Computed values

| formula | symmetry | system | functional | remark | surface energy [J/m²] |
|---|---|---|---|---|---|
| Hf2Co6B | No. 225 | (111) surface plane, 17.2 Å thick | N12 | doubtful: it includes the strain energy of another functional's geometry | 2.81 |
| Y2FeCo3 | No. 194 | (10-10) surface plane, 13.2 Å thick | r²SCAN | doubtful: it includes the strain energy of another functional's geometry | 1.27 |
| ScHfGe4 | Amm2 | (110) surface, 8.0 Å film | PBEsol | - | 1.42 |
| Sr2CaAu | Pnma | (010) surface, 5.2 Å film | HSE06 | doubtful: it includes the strain energy of another functional's geometry | 0.42 |
| Pd3InSn | No. 12 | (100) surface plane, 19.4 Å thick | r²SCAN+rVV10 | - | 1.22 |
| PtPd | No. 187 | (11-20) surface plane, 12.2 Å thick | HSE12 | doubtful: it includes the strain energy of another functional's geometry | 1.67 |
| LaPb | No. 141 | (001) surface plane, 11.0 Å thick | PBEsol | - | 0.61 |
| Sc5Ga2N7 | No. 12 | (100) surface plane, 9.8 Å thick | r²SCAN | doubtful: the cell, or its vacuum, may be too small for this result | 1.61 |